| Compound | System | Functional | Remark | Core-level Ge 3d5/2 binding energy (from the vacuum level of the adsorbate-free surface, calibrated to one measured line) [eV] | Core-level Ge 3d5/2 binding-energy shift (relative to the substrate's own line) [eV] | Initial-state part of the Ge 3d5/2 shift (relative to the substrate's own line) [eV] | Final-state (screening) part of the Ge 3d5/2 shift (relative to the substrate's own line) [eV] |
|---|---|---|---|---|---|---|---|
| clean Ge(100)-p(2×2) with buckled dimers | surface Ge atom (bonded to 3 Ge, and to Zr of the adsorbate; 0.2 Å below the adsorbate-free surface's top heavy atom; one of 2 alike) beside intact adsorbed Zr(NMe2)4, coverage = 0.78/nm2 | r²SCAN ΔSCF on r²SCAN+rVV10 geometries | its lab check passed, but had no case like this; a 3p hole stands in for the 3d one | 33.28 | -0.52 | -0.57 | 0.05 |